Compound	Case	Method	Remark	Result
Si(100)-(2×1), with one H on each dimer atom	etch step (*Si)2(*SiH)SiH + H2O2(g) → (*Si)2SiH(OH) + *SiH(OH) (H2O2 breaking the Si-Si dimer bond; biaxially strained by +2%), 1.23 nm² cell	r²SCAN+rVV10	not checked against measurements	E_rxn (product minus isolated reactants) -5.34 eV
hydroxylated bixbyite Y2O3(111), with 3.1 bridging OH per nm², after replacing 1.0 OH per nm² by Cl	1.94 nm² cell	r²SCAN+rVV10	-	avg. Bader partial charge, added Cl on 3 Y -0.82 e; mean Cl-Y bond length for added Cl bonded to 3 Y 2.939 Å
a-InGaZnO₄ obtained at a quenching rate of 270 K ps⁻¹	O atom (bonded to 1 In, 1 Ga and 2 Zn; 3.03 Å from the defect) at an O vacancy holding one H (charge -1; as H on metal; the missing O was bonded to 2 In and 2 Ga; nearest metals Ga at 2.1 Å, In at 2.4 Å, Ga at 2.4 Å, In at 2.8 Å and In at 3.2 Å)	r2SCAN	not checked against measurements; a learned potential made the glass; it may ionize in a larger cell; metals trap two of the electrons, and in HSE06 such forms are almost never as stable as charge +1; includes a lasting rearrangement of the glass; without the cell's charged background, about 0.2 eV higher per unit of positive charge; with the core hole its sign may differ	initial-state ΔBE(O 1s) vs. the O mean in the defect-free film -0.41 eV; initial-state ΔBE(O 1s) vs. the same atom without the defect -0.35 eV
cubic BN	P replacing B (P_B), N_defect = 1E+20 cm-3, zero defect charge	r²SCAN + T-matrix and Boltzmann transport	this method missed its lab check	mean phonon-defect scattering rate τ⁻¹ at 3 THz from the mass perturbation V_M alone 0.062 ns⁻¹; mean phonon-defect scattering rate τ⁻¹ at 4 THz from the mass perturbation V_M alone 0.21 ns⁻¹; mean phonon-defect scattering rate τ⁻¹ at 6 THz from the mass perturbation V_M alone 1.4 ns⁻¹; mean phonon-defect scattering rate τ⁻¹ at 8 THz from the mass perturbation V_M alone 6.9 ns⁻¹; mean phonon-defect scattering rate τ⁻¹ at 12 THz from the mass perturbation V_M alone 110 ns⁻¹; mean phonon-defect scattering rate τ⁻¹ at 16 THz from the mass perturbation V_M alone 84 ns⁻¹
H loss from CH₃NCH₂* to give CH₃NCH* and H* on Si-terminated C49-TiSi₂(021) (a axis shortest, b axis longest)	-	r²SCAN+rVV10//rev-vdW-DF2	not checked against measurements	reaction energy with each species adsorbed separately -0.13 eV
decomposition of adsorbed CH₂NH₂ to adsorbed CH₂ and adsorbed NH₂ on the Mo(321) surface	-	rev-vdW-DF2	not checked against measurements	reaction energy with each species adsorbed separately -1.13 eV
Cu(111) surface carrying 6.1 adsorbed sulfur atoms per nm², with no termination before adsorption	reaction 1/2 S2(g) → S(surface), simulation cell with a 0.66 nm² cross-section parallel to the surface	r²SCAN+rVV10	this method missed its lab check	coverage-averaged reaction energy, 0 → this coverage -2.20 eV; average reaction energy from 4.6 per nm² to this coverage -1.96 eV
brookite TiO2 with 3 Hf for Ti in 8 formula units	one quasi-random cell, stress-free	HSE06 on r²SCAN+rVV10 geometries	the same calculation in r2SCAN+rVV10 missed its lab check; these methods wrongly put other TiO2 phases below rutile; the brookite cell's phonons weren't tested	ΔE vs. rutile -37.8 meV per formula unit